Computed values

## RuCoAl<sub>2</sub> in P4/mmm, #123, neutral ruthenium vacancy defect (VRu), 32 atoms/cell
r2SCAN results
density of electronic states g(E) within roughly 0.4 eV on either side of the Fermi level: 0.479 states/eV per atom

## NbSiC2 in P3m1
r2SCAN results
density of electronic states g(E) within roughly 0.4 eV on either side of the Fermi level: 0.371 states/eV per atom

## L11 NiCu in R-3m, #166, gold substituting for copper (AuCu), dopant: Au, 25%
PBEsol results
density of electronic states g(E) within roughly 0.4 eV on either side of the Fermi level: 1.188 states/eV per atom
maximum spin magnetic moment on a single atom: 0.283 μB

## W<sub>3</sub>Ge<sub>2</sub>Si<sub>4</sub> in C2/m, #12
PBEsol results
density of electronic states g(E) within roughly 0.4 eV on either side of the Fermi level: 0.173 states/eV per atom

## Zr<sub>8</sub>CN<sub>7</sub> in P-1, #2
r2SCAN results
density of electronic states g(E) within roughly 0.4 eV on either side of the Fermi level: 0.299 states/eV per atom

## TiMoN<sub>2</sub> in P-6m2, #187
WC results
density of electronic states g(E) within roughly 0.4 eV on either side of the Fermi level: 0.333 states/eV per atom

## fcc aluminium, lead on a lattice site (PbAl), dopant: Pb, 6.25%
PBE results
density of electronic states g(E) within roughly 0.4 eV on either side of the Fermi level: 0.404 states/eV per atom

## TaMo<sub>3</sub>S<sub>4</sub>Se<sub>4</sub> in P3m1, #156
optB88-vdW results
density of electronic states g(E) within roughly 0.4 eV on either side of the Fermi level: 0.205 states/eV per atom

## PbRuO<sub>4</sub> in P-42<sub>1</sub>m, #113
PBEsol results
density of electronic states g(E) within roughly 0.4 eV on either side of the Fermi level: 0.423 states/eV per atom

## Co2Ni2PtCuAl6 in Pmm2
PBE results
density of electronic states g(E) within roughly 0.4 eV on either side of the Fermi level: 0.400 states/eV per atom
spin polarisation in the vicinity of the Fermi level: 7.98 %
maximum spin magnetic moment on a single atom: 0.448 μB

## Mg<sub>2</sub>Cd in Cmcm, #63
r2SCAN results
remark: doubtful
density of electronic states g(E) within roughly 0.4 eV on either side of the Fermi level: 0.270 states/eV per atom

## body-centered cubic molybdenum
PBEsol results
density of electronic states g(E) within roughly 0.4 eV on either side of the Fermi level: 0.641 states/eV per atom

## In<sub>3</sub>GaBr<sub>3</sub> in Pm-3m, #221, tin substituting for gallium (SnGa), 1/4 substitution
r2SCAN results
remark: doubtful
density of electronic states g(E) within roughly 0.4 eV on either side of the Fermi level: 0.244 states/eV per atom

## HfTa<sub>2</sub>C<sub>3</sub> in I4/mmm, #139, boron substituting for carbon (BC) (next to 4 Hf and 2 Ta), 1/15 substitution
PBEsol results
density of electronic states g(E) within roughly 0.4 eV on either side of the Fermi level: 0.294 states/eV per atom

## Na<sub>2</sub>CuTiS<sub>4</sub> in P-6m2, #187, chlorine substituting for sulfur (ClS) (next to 3 Ti), dopant: Cl, 25%
LDA results
density of electronic states g(E) within roughly 0.4 eV on either side of the Fermi level: 0.394 states/eV per atom

## LaFe4P12 in Im-3, Al substituting for Fe, 25% Al
LDA results
density of electronic states g(E) within roughly 0.4 eV on either side of the Fermi level: 0.175 states/eV per atom

## NbMoN<sub>2</sub> in P-6m2, #187, tungsten substituting for molybdenum (WMo), 1/9 substitution
r²SCAN+rVV10 results
density of electronic states g(E) within roughly 0.4 eV on either side of the Fermi level: 0.549 states/eV per atom

## MnFeNi in P3m1, #156, neutral iron vacancy defect (VFe), 27 atoms/cell
PBEsol results
density of electronic states g(E) within roughly 0.4 eV on either side of the Fermi level: 1.467 states/eV per atom
spin polarisation in the vicinity of the Fermi level: 0.59 %
maximum spin magnetic moment on a single atom: 0.462 μB

## Ta<sub>3</sub>Nb<sub>2</sub>Si<sub>3</sub>C<sub>2</sub> in Imm2, #44
optB88-vdW results
density of electronic states g(E) within roughly 0.4 eV on either side of the Fermi level: 0.637 states/eV per atom

## Hf<sub>3</sub>ZrC<sub>2</sub>N<sub>2</sub> in Pmm2, #25, neutral hafnium vacancy defect (VHf) (site 3 of 3), 32 atoms/cell
PBEsol results
density of electronic states g(E) within roughly 0.4 eV on either side of the Fermi level: 0.163 states/eV per atom

## Hf<sub>2</sub>Zr<sub>2</sub>CN<sub>3</sub> in R3m, #160, sulfur substituting for nitrogen (SN) (next to 6 Zr), 1/12 substitution
RPBE results
density of electronic states g(E) within roughly 0.4 eV on either side of the Fermi level: 0.264 states/eV per atom

## SbNbSe<sub>4</sub>, lead substituting for antimony (PbSb) in a sheet, biaxial strain ε<sub>∥</sub> = +3%, Pb doping level 25%
PBEsol results
density of electronic states g(E) within roughly 0.4 eV on either side of the Fermi level: 0.261 states/eV per atom

## HfZrTi<sub>2</sub>N<sub>4</sub> in Pmm2, #25, neutral zirconium vacancy defect (VZr), 32 atoms/cell
PBE results
density of electronic states g(E) within roughly 0.4 eV on either side of the Fermi level: 0.309 states/eV per atom

## W<sub>2</sub>Ta<sub>2</sub>S<sub>3</sub>Te<sub>3</sub>Se<sub>2</sub> in P3m1, #156, bismuth substituting for tantalum (BiTa) (6-fold site), dopant: Bi, 25%
vdW-DF-cx results
density of electronic states g(E) within roughly 0.4 eV on either side of the Fermi level: 0.451 states/eV per atom